DFT results

Calculations on Sb4Se3S3 [P2_1/m] with r2SCAN+rVV10 yield a bulk modulus B of 27 GPa.

Calculations on Zr10Ga3Sb3 [P-62m] with r²SCAN yield an E_f of -0.7 eV atom⁻¹.

Calculations on PdBe7Sn8As16 [I-4] with r2SCANh yield an E_f of -0.2 eV atom⁻¹.

Calculations on the (10-1) surface of PdGeTe4 [P2/m] with r2SCAN+rVV10 yield a surface energy γ of 0.5 J/m2.

With the study of doping limits (r2SCAN+rVV10, against HSE06's band edges), we obtain for LiInSe2 [Pna21] an n-type pinning energy below the CBM of -0.04 eV, a p-type dopability limit above the valence band edge of 0.56 eV and a higher of the two doping limits, each measured into the gap from its band edge of 0.56 eV.

Calculations on a neutral Mo vacancy in SrMo5O8 [P21/c] with r²SCAN yield a change in total cell magnetization due to one vacancy of 0.00 Bohr magnetons.

Calculations on Sr2Mg2P3 [C2/m] with r2SCAN+rVV10 yield a cell volume per atom of 24 Å³ per atom.

Calculations on orthorhombic calcium zirconium trioxide with derived from HSE06, and from the study of self-trapping (r2SCAN, with the carrier's self-interaction removed), with any spin-orbit correction yield a calculated bandgap with any SOC correction, minus the depth of the electron polaron level of 4.89 eV.

Calculations on Ta4NbRh [Cmmm] with r²SCAN yield a magnetization M of 0.0 μ_B/atom.

Calculations on MgNb2Al4 [I4/mmm] with r²SCAN yield a bulk modulus B of 110 GPa.

With PBEsol, we obtain for In2GeTe [I-42d] an E_f of -0.1 eV atom⁻¹.

Calculations on CaGaO(BO3) [Ccc2] with HSE06 yield a calculated bandgap of 5.9 eV.

With r²SCAN, we obtain for thortveitite-type copper diarsenate a bulk modulus B of 85 GPa.

With r²SCAN, we obtain for a neutral Mg vacancy in MgPtSi [Pnma] a change in total cell magnetization due to one vacancy of 0.00 Bohr magnetons.

With r2SCAN+rVV10, we obtain for Na5TlF8 [I-4] a cell volume per atom of 12 Å³ per atom.

With r²SCAN, we obtain for CaIn5O8 [F-43m] a bulk modulus B of 139 GPa.

With r²SCAN, we obtain for a (021)-oriented surface of Pd4GaSi [Pmc2_1] a surface energy γ of 1.6 J/m2.

Calculations on CoSn [P6/mmm] with r2SCAN+rVV10 (remark: the magnetic order is undecided) yield a magnetization M of 0.0 μ_B/atom.

Calculations on LaCuZn3 [Cmcm] with r2SCAN+rVV10 yield a bulk modulus B of 82 GPa.

Calculations on Ba2CuO4 [I4/mmm] with r2SCAN+rVV10 yield a crystallographic density Dx of 6.53 g/cm³, a signed distance to the hull of all other phases (positive above) of 50 meV per atom, an E_coh of 4.87 eV atom⁻¹ and an electronic DOS g(EF) of 0.32 per eV per atom.

Calculations on LuRhGe2 [Immm] with r2SCAN+rVV10 yield a bulk modulus B of 132 GPa.

With r2SCAN+rVV10, we obtain for TmAgSn [P6_3mc] an E_f of -0.6 eV atom⁻¹.

With r²SCAN, we obtain for Fe5Ir3 [Cmmm] a crystallographic density Dx of 13.46 g/cm³, a signed distance to the hull of all other phases (positive above) of 11 meV per atom, an E_coh of 5.76 eV atom⁻¹ and an electronic DOS g(EF) of 0.30 per eV per atom.

With r2SCAN+rVV10, we obtain for Ba3H5I [P-6m2] a bulk modulus B of 33 GPa.